First-principles data

Calculations on Sc2SiS (space group R-3m, no. 166) with r2SCAN meta-GGA yield a mean atomic volume of 19.2 A^3/atom.
Calculations on lanthanum tantalate (LaTaO4) (space group P2_1/c, no. 14) (temperature: 300) with r2SCAN meta-GGA yield a LTC in the direction of easiest heat flow at room temperature from the phonon Boltzmann equation at the r2SCAN level of 2.87 W/(m K), a mean κ_lat at room temperature with no phonon–isotope scattering (r2SCAN phonon BTE) of 2.13 W/(m K), a four-phonon (4ph) share of scattering among the phonons responsible for heat transport at room temperature from the Peierls–Boltzmann equation in r2SCAN of 10.1 %, a r2SCAN BTE mean free path Λ50 at 50% thermal conductivity accumulation at room temperature of 8.6 nm, a lattice thermal conductivity along the a axis at room temperature from the Boltzmann transport equation with r2SCAN of 1.67 W/(m K) and a lattice thermal cond. κ_latt ∥ b (T = 300 K, r2SCAN, Boltzmann eq.) of 1.86 W/(m K).
Calculations on Ti2CoCaO6 (space group P4_2/nmc, no. 137) with HSE06 hybrid DFT yield a heat of formation of -2.89 eV per atom.
With r2SCAN meta-GGA, we obtain for WCs2O2Cl4 (space group Imm2, no. 44) a shear modulus of 6 GPa and a modulus of elasticity of 16 GPa.
Calculations on Fe2Mn5H13 (space group P-1, no. 2) with r2SCAN+DMFT at 600 K with a fixed double counting, paramagnetic, with an assumed rate for phonons yield a ρ_DMFT(600 K) of 1041 uOhm cm.
Calculations on Nb5SiSb2 (space group Pnma, no. 62) with r2SCAN+rVV10 yield a heat of formation of -0.32 eV per atom.
Calculations on DyMnO3 (space group P63cm) with r2SCAN+U (remark: 4f levels left out) yield a theoretical Eg (direct) of 1.31 eV.
With r2SCAN, from the optical spectrum, we obtain for C10H2F3 (space group Amm2, no. 38) an intraband plasma energy ħω_p of 3.37 eV.
Calculations on Ag3CuMg4Sb4 (space group Cc, no. 9) with r2SCAN meta-GGA yield a shear modulus of 25 GPa and a modulus of elasticity of 67 GPa.
Calculations on RbGa3S5 (space group P21/c) with r2SCAN+rVV10 yield a bulk modulus of 24 GPa.
Calculations on W2CrLi2O8 (space group P-1, no. 2) with r2SCAN+U yield a mean atomic volume of 10.5 A^3/atom.
With r2SCAN+rVV10, we obtain for Re4YSi2 (space group Cmmm, no. 65) a heat of formation of -0.47 eV per atom.